{"formula": "Y2GaAl", "sg": "P4/mmm", "xc": "rSCAN", "average volume per atom [A^3/atom]": 23.0}
{"formula": "ScIn2AlN4", "sg": "Cmmm, #65", "case": "at p = 6 GPa", "xc": "OFR2", "average volume per atom [A^3/atom]": 11.0}
{"formula": "La2Co2O3S2", "sg": "I4/mmm, #139", "xc": "r²SCAN+rVV10", "remark": "not the ground state", "average volume per atom [A^3/atom]": 15.6}
{"formula": "Sb2S2Se", "sg": "R-3m, #166", "xc": "HSE06+D3(BJ)", "average volume per atom [A^3/atom]": 23.9}
{"formula": "Ca2Li2HfSe5", "sg": "C2/m", "xc": "DFT (PBEsol)", "average volume per atom [A^3/atom]": 21.9}
{"formula": "L12 Pt3Cd", "case": "biaxial ε_∥ = -0.8%, (001) plane", "xc": "r²SCAN+SOC", "average volume per atom [A^3/atom]": 15.9}
{"formula": "Cs2Zn2AsSb", "sg": "P-6m2, #187", "xc": "DFT (r2SCAN)", "average volume per atom [A^3/atom]": 33.8}
{"formula": "LiTiRuSb", "sg": "F-43m, #216", "xc": "DFT (PBEsol)", "average volume per atom [A^3/atom]": 14.9}
{"formula": "TaPd2Al", "sg": "P4/mmm", "case": "+2% biaxial strain in the (001) plane", "xc": "HISS+SOC", "average volume per atom [A^3/atom]": 15.2}
{"formula": "RhCuTe4", "sg": "P2/m", "case": "at 2 GPa", "xc": "hybrid DFT (HSE06)", "average volume per atom [A^3/atom]": 24.2}
{"formula": "Na2PdH4", "sg": "I4/mmm, #139", "xc": "DFT (r2SCAN)", "average volume per atom [A^3/atom]": 12.8}
{"formula": "SrRhAl6", "sg": "P4/mmm, #123", "xc": "r²SCAN+SOC", "average volume per atom [A^3/atom]": 19.7}
{"formula": "ordered PbSe1.5S0.5", "sg": "R-3m, #166", "xc": "DFT (r2SCAN)", "average volume per atom [A^3/atom]": 28.9}
{"formula": "GaAl3As3Sb", "sg": "Amm2, #38", "xc": "MACE-MPA-0 (machine-learned potential)", "average volume per atom [A^3/atom]": 24.9}
{"formula": "Li4Cu", "sg": "I4/mmm, #139", "xc": "MACE-MPA-0 (machine-learned potential)", "average volume per atom [A^3/atom]": 16.8}
{"formula": "HfTe2", "sg": "P63mc", "case": "at 6 GPa", "xc": "HSE06+D3(BJ)", "average volume per atom [A^3/atom]": 25.2}